First-principles data

## Mo [Im-3m], yttrium diffusion by exchange with a vacancy, Mo-site substitutional–vacancy pair, vacancy also on the Mo site
r2SCAN results
QTAIM (Bader) net atomic charge of Y at the saddle point: 1.27 e
μ(Y) at the transition state: 0 μ_B
relaxation volume at the saddle point: 2.2 Å³
closest Y-Mo contact in the saddle-point configuration: 2.78 Å